DFT-r2SCAN predicts that dizinc stannate (space group Imma, No. 74) has a calculated bandgap of 0.60 eV.

HSE06+D3 gives silicon(IV) fluoride (space group I-43m, No. 217) (at 4 GPa) a calculated bandgap of 10.37 eV.

DFT-HSE06 predicts that Ag2Al (space group Cm, No. 8) has a calculated bandgap of 0.00 eV.

SCAN predicts that SnGe4Si (space group Imm2) (at 3 GPa) has a calculated bandgap of 0.19 eV.